Computed values

crystal	case	functional	remark	result
amorphous InGaZnO4 (cooled at 270 K/ps)	In atom (bonded to 5 O at 2.04 to 2.38 Å), defect-free, quenched sample 5	r2SCAN	such values missed their lab check, which had only other elements; a learned potential made the glass	¹¹⁵In quadrupole coupling C_Q (eQV_zz/h) 258 MHz; asymmetry η_Q of the quadrupole coupling tensor 0.27
amorphous oxide with a metal composition of In:Ga:Zn = 2:2:1	In atom (bonded to 6 O; 2.93 Å from the defect) at interstitial H (charge -1; as a hydroxyl; nearest metals In at 2.6 Å, In at 2.8 Å, In at 2.9 Å, Ga at 3.0 Å and In at 3.1 Å)	HSE06 on r²SCAN geometries	such values missed their lab check, which had only other elements; a learned potential made the glass; the structure isn't a minimum in HSE06; metals trap two of the electrons, and in HSE06 such forms are almost never as stable as charge +1; includes a lasting rearrangement of the glass	¹¹⁵In quadrupole coupling C_Q (eQV_zz/h) -292 MHz
amorphous In2O3	In atom (bonded to 6 O; 3.76 Å from the defect) at interstitial H (charge -1; as H on metal; nearest metals In at 1.8 Å, In at 1.9 Å, In at 2.8 Å, In at 2.9 Å and In at 3.5 Å)	LAK on r²SCAN geometries	such values missed their lab check, which had only other elements; a learned potential made the glass; usually not the lowest form at this charge	¹¹⁵In quadrupole coupling C_Q (eQV_zz/h) 196 MHz
amorphous oxide with a metal composition of In:Ga:Zn = 4:1:1	In atom (bonded to 6 O; 2.38 Å from the defect) at interstitial H (charge -1; as a hydroxyl; nearest metals In at 2.4 Å, In at 2.5 Å, In at 2.8 Å, In at 2.9 Å and In at 2.9 Å)	HSE06 on r²SCAN geometries	such values missed their lab check, which had only other elements; a learned potential made the glass; it may ionize in a larger cell; metals trap two of the electrons, and in HSE06 such forms are almost never as stable as charge +1; includes a lasting rearrangement of the glass	¹¹⁵In quadrupole coupling C_Q (eQV_zz/h) 122 MHz
a-InZnO (In:Zn = 2:1)	In atom (bonded to 5 O; 3.92 Å from the defect) at interstitial H (charge -1; as H on metal; nearest metals In at 1.9 Å, In at 2.1 Å, In at 3.6 Å, In at 3.7 Å and In at 3.8 Å)	HSE06 on r²SCAN geometries	such values missed their lab check, which had only other elements; a learned potential made the glass; usually not the lowest form at this charge; the sign means little, as η is near 1	¹¹⁵In quadrupole coupling C_Q (eQV_zz/h) 293 MHz
amorphous oxide with a metal composition of In:Ga:Zn = 2:1:1	In atom (bonded to 6 O; to 5 O without the defect; 3.94 Å from the defect) at an O vacancy (charge +2; the missing O was bonded to 1 In, 1 Ga and 2 Zn; nearest metals Zn at 1.9 Å, In at 2.4 Å, Zn at 2.8 Å, Ga at 2.8 Å and Ga at 3.6 Å)	r2SCAN	such values missed their lab check, which had only other elements; a learned potential made the glass; includes a lasting rearrangement of the glass; the sign means little, as η is near 1	¹¹⁵In quadrupole coupling C_Q (eQV_zz/h) 225 MHz; asymmetry η_Q of the quadrupole coupling tensor 0.97
amorphous In-Ga-Zn oxide (In:Ga:Zn = 10:1:1)	In atom (bonded to 6 O; 2.70 Å from the defect) at interstitial H (charge -1; as a hydroxyl; nearest metals In at 2.4 Å, In at 2.5 Å, In at 2.6 Å, In at 2.7 Å and In at 2.9 Å)	LAK on r²SCAN geometries	such values missed their lab check, which had only other elements; a learned potential made the glass; the structure isn't a minimum in HSE06; it may ionize in a larger cell; metals trap two of the electrons, and in HSE06 such forms are almost never as stable as charge +1; includes a lasting rearrangement of the glass	¹¹⁵In quadrupole coupling C_Q (eQV_zz/h) 155 MHz
a-InGaO (In:Ga = 1:2)	In atom (bonded to 5 O; 3.79 Å from the defect) at interstitial H (charge +1; as a hydroxyl; nearest metals Ga at 2.4 Å, In at 2.5 Å, Ga at 2.6 Å, In at 2.7 Å and Ga at 2.8 Å)	LAK on r²SCAN geometries	such values missed their lab check, which had only other elements; a learned potential made the glass	¹¹⁵In quadrupole coupling C_Q (eQV_zz/h) -273 MHz
amorphous oxide with a metal composition of In:Ga:Zn = 2:1:2	In atom (bonded to 5 O at 2.02 to 2.27 Å), sample 3, generated by quenching, no defect introduced	r2SCAN	such values missed their lab check, which had only other elements; a learned potential made the glass; the sign means little, as η is near 1	¹¹⁵In quadrupole coupling C_Q (eQV_zz/h) -199 MHz; asymmetry η_Q of the quadrupole coupling tensor 0.90
amorphous oxide with a metal composition of In:Ga:Zn = 3:1:2	In atom (with a share of the trapped electrons; neighbours O at 2.10, 2.13 and 2.27 Å; nearest metal In at 2.98 Å; 2.0 Å from the defect) at an O vacancy holding one H (charge -1; as H on metal; the missing O was bonded to 4 In; nearest metals In at 1.9 Å, In at 2.0 Å, In at 2.3 Å, In at 2.3 Å and Ga at 3.5 Å)	LAK on r²SCAN geometries	such values missed their lab check, which had only other elements; a learned potential made the glass; metals trap two of the electrons, and in HSE06 such forms are almost never as stable as charge +1; the sign means little, as η is near 1	¹¹⁵In quadrupole coupling C_Q (eQV_zz/h) -277 MHz; asymmetry η_Q of the quadrupole coupling tensor 0.91
amorphous oxide with a metal composition of In:Ga:Zn = 4:2:3	In atom (bonded to 5 O; 3.81 Å from the defect) at an O vacancy holding one H (charge +1; as H on metal; the missing O was bonded to 3 In and 1 Zn; nearest metals In at 2.1 Å, In at 2.3 Å, Zn at 2.4 Å, In at 2.7 Å and Zn at 3.1 Å)	HSE06 on r²SCAN geometries	such values missed their lab check, which had only other elements; a learned potential made the glass	¹¹⁵In quadrupole coupling C_Q (eQV_zz/h) -187 MHz
a-InZnO (In:Zn = 1:2)	In atom (bonded to 6 O at 2.10 to 2.40 Å), sample 2, generated by quenching, no defect introduced	r²SCAN with semicore states	such values missed their lab check, which had only other elements; a learned potential made the glass	¹¹⁵In quadrupole coupling C_Q (eQV_zz/h) -245 MHz
amorphous oxide with a metal composition of In:Ga:Zn = 1:3:6	In atom (neighbours O at 2.03, 2.14, 2.34 and 2.59 Å; H at 1.73 Å; nearest metal Zn at 3.16 Å; 1.73 Å from the defect) at an O vacancy holding one H (charge -1; as H on metal; the missing O was bonded to 1 In and 2 Zn; nearest metals Zn at 1.8 Å, In at 2.1 Å, Zn at 2.8 Å, Zn at 2.8 Å and Zn at 3.0 Å)	r2SCAN	such values missed their lab check, which had only other elements; a learned potential made the glass; it may ionize in a larger cell; metals trap two of the electrons, and in HSE06 such forms are almost never as stable as charge +1	¹¹⁵In quadrupole coupling C_Q (eQV_zz/h) -537 MHz; asymmetry η_Q of the quadrupole coupling tensor 0.50
a-InZnO (In:Zn = 5:1)	In atom (bonded to 5 O at 2.10 to 2.33 Å), sample 1, generated by quenching, no defect introduced	LAK on r²SCAN geometries	such values missed their lab check, which had only other elements; a learned potential made the glass	¹¹⁵In quadrupole coupling C_Q (eQV_zz/h) -271 MHz
amorphous oxide with a metal composition of In:Ga:Zn = 1:1:4	In atom (neighbours O at 2.08, 2.13, 2.14, 2.16 and 2.62 Å; nearest metal Zn at 3.02 Å; 2.49 Å from the defect) at interstitial H (charge +1; as a hydroxyl; nearest metals Zn at 2.3 Å, Zn at 2.4 Å, Zn at 2.4 Å, In at 2.5 Å and Zn at 2.6 Å)	r2SCAN	such values missed their lab check, which had only other elements; a learned potential made the glass; includes a lasting rearrangement of the glass	¹¹⁵In quadrupole coupling C_Q (eQV_zz/h) -218 MHz; asymmetry η_Q of the quadrupole coupling tensor 0.72
amorphous oxide with a metal composition of In:Ga:Zn = 5:1:6	In atom (bonded to 6 O at 2.10 to 2.30 Å), sample 3, generated by quenching, no defect introduced	r²SCAN with semicore states	such values missed their lab check, which had only other elements; a learned potential made the glass	¹¹⁵In quadrupole coupling C_Q (eQV_zz/h) -100 MHz
a-InGaO (In:Ga = 3:1)	In atom (bonded to 5 O at 2.03 to 2.31 Å), sample 4, generated by quenching, no defect introduced	HSE06 on r²SCAN geometries	such values missed their lab check, which had only other elements; a learned potential made the glass	¹¹⁵In quadrupole coupling C_Q (eQV_zz/h) 288 MHz
a-InGaO (In:Ga = 2:1)	In atom (bonded to 6 O; 3.49 Å from the defect) at interstitial H (charge +1; as a hydroxyl; nearest metals Ga at 2.5 Å, Ga at 2.6 Å, Ga at 2.6 Å, In at 2.8 Å and In at 2.9 Å)	r2SCAN	such values missed their lab check, which had only other elements; a learned potential made the glass	¹¹⁵In quadrupole coupling C_Q (eQV_zz/h) -156 MHz; asymmetry η_Q of the quadrupole coupling tensor 0.54
amorphous oxide with a metal composition of In:Ga:Zn = 1:3:2	In atom (bonded to 6 O; 3.92 Å from the defect) at interstitial H (charge +1; as a hydroxyl; nearest metals Ga at 2.5 Å, Zn at 2.7 Å, In at 2.8 Å, Ga at 3.4 Å and Ga at 3.4 Å)	r2SCAN	such values missed their lab check, which had only other elements; a learned potential made the glass	¹¹⁵In quadrupole coupling C_Q (eQV_zz/h) 336 MHz; asymmetry η_Q of the quadrupole coupling tensor 0.24
amorphous oxide with a metal composition of In:Ga:Zn = 3:1:1	In atom (bonded to 6 O; 3.27 Å from the defect) at interstitial H (charge -1; as a hydroxyl; nearest metals In at 2.7 Å, In at 2.7 Å, In at 3.0 Å, In at 3.3 Å and In at 3.5 Å)	LAK on r²SCAN geometries	such values missed their lab check, which had only other elements; a learned potential made the glass; it may ionize in a larger cell; metals trap two of the electrons, and in HSE06 such forms are almost never as stable as charge +1	¹¹⁵In quadrupole coupling C_Q (eQV_zz/h) 195 MHz
amorphous oxide with a metal composition of In:Ga:Zn = 1:2:1	In atom (bonded to 4 O; to 6 O without the defect; 2.52 Å from the defect) at an O vacancy holding one H (charge +1; as H on metal; the missing O was bonded to 3 In and 1 Ga; nearest metals In at 1.9 Å, In at 2.5 Å, In at 2.6 Å, Ga at 2.7 Å and Zn at 3.0 Å)	r2SCAN	such values missed their lab check, which had only other elements; a learned potential made the glass; includes a lasting rearrangement of the glass	¹¹⁵In quadrupole coupling C_Q (eQV_zz/h) -163 MHz; asymmetry η_Q of the quadrupole coupling tensor 0.73